Calculated properties

reaction HI* → H* + I* on Al/Ni-terminated NiAl(110) precovered with 4.3 I per nm², 0.94 nm² cell; rev-vdW-DF2 (remark: this method missed its lab check on clean surfaces' barriers; the top lies below the separated reactants or products); activation energy (E$_a$) relative to the adsorbed reactant state -0.05 eV; reverse reaction barrier with respect to separately adsorbed products 1.04 eV
H adatom on AlN(0001) with 0.75 ML NH$_2$ and 0.25 ML NH$_3$ (per top-layer Al atom), coverage 1.00 per nm²; RPBE-D3//r2SCAN+rVV10 (remark: not checked against measurements; the program warned about an electronic state; a self-trapped state could be lower; the gap nearly closes, so it's sensitive to the cell and method; the slab has an unscreened polarization field); ΔE$_{ads}$ (negative means binding) -0.99 eV; adsorption energy with respect to 1/2 H$_2$(g) 1.29 eV
a-SiCN:H (39 at.% H, Si$_{36}$N$_{22}$C$_{28}$H$_{54}$), reaction Si-N + HCl → Si-Cl + H-N of one molecule with one Si-N bond, mean over 3 typical bonds; PBE0-D3(BJ) on r2SCAN+rVV10 geometries (remark: barely checked against measurements; the glass is a bond-switching model; probably about 0.2 eV too low, to judge by coupled cluster on molecules; many such bonds gave no path; at some sites a higher saddle may lie on the way; at some sites the molecule is no longer intact at the start); energy barrier relative to the most stable pre-reaction complex at the bond 1.05 eV
a-SiO$_2$ slab with 4.1 surface OH per nm², Mo(CO)6 adsorbed on a full inhibitor layer of bis(dimethylamino)dimethylsilane (bound by SiMe2(NMe2)2 + H* → SiC4H12N* + C2H7N; 2.1 per nm²), less one molecule per cell,, 1.45 nm² cell; transition-state theory on r2SCAN+rVV10 (remark: not checked against measurements; one patch of a glass that a learned potential made; the reference layer relaxed to a lower form; the slab has a lower form; with estimated vibrations); k$_B$ T² d ln k$_{des}$/dT for molecular desorption at 250 °C 0.48 eV; log10 of the pre-exponential for desorption of the adsorbed molecule without reaction, in s⁻¹, at 250 °C 16.4; lg(k$_{des}$/s⁻¹), molecular desorption, T = 150 °C 10.7; lg(k$_{des}$/s⁻¹), molecular desorption, T = 250 °C 11.8; lg(k$_{des}$/s⁻¹), molecular desorption, T = 350 °C 12.5